| Formula | Space group | Method | Calculated direct bandgap E_g,dir (G0W0 with SOC) [eV] | Lowest direct bandgap relative to the fundamental bandgap (one-shot GW with spin-orbit interaction) [eV] |
|---|---|---|---|---|
| S4 Te1 Zn5 | I4̄m2 | G0W0 from r²SCAN (with r²SCAN's spin-orbit coupling added) | 2.41 | 0.00 |
| Ag1 In1 Te3 Zn1 | Cm | G0W0 from r²SCAN (with r²SCAN's spin-orbit coupling added) | 0.96 | 0.00 |
| bismuth arsenate | I4₁/a | G0W0 from r²SCAN (with r²SCAN's spin-orbit coupling added) | 4.50 | 0.11 |
| BaP2 | P21/c | G0W0 from r²SCAN (with r²SCAN's spin-orbit coupling added) | 1.32 | 0.00 |
| Ca6 O1 Sn2 | Fm3̄m | G0W0 from r²SCAN (with r²SCAN's spin-orbit coupling added) | 0.94 | 0.13 |
| O14 Sr5 W3 | Aea2 | G0W0 from r²SCAN (with r²SCAN's spin-orbit coupling added) | 4.59 | 0.23 |
| Ge1 In2 Na2 Se6 | Cc | G0W0 from r²SCAN (with r²SCAN's spin-orbit coupling added) | 2.91 | 0.00 |
| potassium thiotellurite | P3̄ | G0W0 from r²SCAN (with r²SCAN's spin-orbit coupling added) | 4.42 | 0.02 |